First-principles data

Formula  Symmetry  Case  Theory  Remark  Result
orthorhombic NaH₂OCl  Cmcm  -  PBE  -  calculated bandgap energy 5.2 eV
GaS  -  free-standing 2D crystal, strained +3% along both in-plane axes  PBEsol  -  mean NN distance 2.365 Å; vertical distance between the top and bottom atoms 4.498 Å; minimum first-shell coordination distance d_min of Ga 2.365 Å; first-shell Ga bond distance (max.) 2.433 Å
orthorhombic NaLiAl₂Se₄  C222₁  -  PBEsol  -  me* 0.25 m0
trigonal CdZnO₂  P3m1  -  r2SCAN+rVV10  doubtful: it includes the strain energy of another functional's geometry  enthalpy of formation -1.4 eV atom⁻¹